Calculated properties

| formula | system | theory | remark | initial-state O 1s core-level binding energy shift relative to the O average in the defect-free film [eV] | defect-induced initial-state shift in the O 1s binding energy of the same atom [eV] |
|---|---|---|---|---|---|
| a-InGaZnO₄ (cooling rate 3 K/ps) | O atom (bonded to 1 In, 1 Ga and 1 Zn; 3.62 Å from the defect) at interstitial H (charge +1; as a hydroxyl; nearest metals Ga at 2.4 Å, Zn at 2.5 Å, In at 2.9 Å, Zn at 3.0 Å and Ga at 3.3 Å) | r2SCAN | not checked against measurements; a learned potential made the glass; without the cell's charged background, about 0.2 eV higher per unit of positive charge; with the core hole its sign may differ | 0.13 | 0.00 |
| amorphous gallium-zinc oxide (2:1 Ga:Zn) | O atom (bonded to 2 Ga and 1 Zn; 3.51 Å from the defect) at interstitial H (charge -1; as a hydroxyl; nearest metals Ga at 2.5 Å, Ga at 2.5 Å, Ga at 2.6 Å, Ga at 3.0 Å and Ga at 3.1 Å) | r2SCAN | not checked against measurements; a learned potential made the glass; metals trap two of the electrons; includes a lasting rearrangement of the glass; without the cell's charged background, about 0.2 eV higher per unit of positive charge; with the core hole its sign may differ | -0.06 | 0.19 |
| amorphous In-Ga-Zn oxide (In:Ga:Zn = 1:4:1) | O atom (bonded to 2 In and 2 Ga; to 1 In and 2 Ga without the defect; 2.80 Å from the defect) at an O vacancy holding one H (charge +1; as H on metal; the missing O was bonded to 1 In and 2 Ga; nearest metals Ga at 2.1 Å, In at 2.5 Å, Ga at 2.6 Å, Ga at 3.2 Å and Ga at 3.4 Å) | r2SCAN | not checked against measurements; a learned potential made the glass; without the cell's charged background, about 0.2 eV higher per unit of positive charge; with the core hole its sign may differ | -0.19 | 0.12 |
| amorphous indium-gallium oxide (1:5 In:Ga) | O atom (bonded to 1 In and 2 Ga; 3.37 Å from the defect) at an O vacancy (charge 0; the missing O was bonded to 1 In and 2 Ga; nearest metals Ga at 1.6 Å, Ga at 2.1 Å, In at 2.2 Å, Ga at 3.0 Å and Ga at 3.3 Å) | r2SCAN | not checked against measurements; a learned potential made the glass; with the core hole its sign may differ | 0.28 | -0.03 |
| amorphous gallium-zinc oxide (1:1 Ga:Zn) | O atom (bonded to 2 Ga and 1 Zn; 2.92 Å from the defect) at an O vacancy holding one H (charge -1; as H on metal; the missing O was bonded to 2 Ga and 1 Zn; nearest metals Ga at 1.2 Å, Ga at 1.7 Å, Zn at 2.7 Å, Ga at 3.5 Å and Zn at 3.6 Å) | r2SCAN | not checked against measurements; a learned potential made the glass; metals trap two of the electrons; without the cell's charged background, about 0.2 eV higher per unit of positive charge; with the core hole its sign may differ | 0.25 | -0.11 |
| amorphous mixed oxide of indium, gallium and zinc in the atomic proportions 3:2:1 | O atom (of a hydroxyl; neighbours Zn at 2.01 Å (which has 4 O), Ga at 2.03 Å (5 O), Zn at 2.12 Å (4 O); H at 0.992 Å; 0.99 Å from the defect) at interstitial H (charge +1; as a hydroxyl; nearest metals Ga at 2.4 Å, Zn at 2.4 Å, Zn at 2.6 Å, In at 2.6 Å and In at 2.7 Å) | r2SCAN | not checked against measurements; a learned potential made the glass; without the cell's charged background, about 0.2 eV higher per unit of positive charge; with the core hole its sign may differ | 0.32 | 0.89 |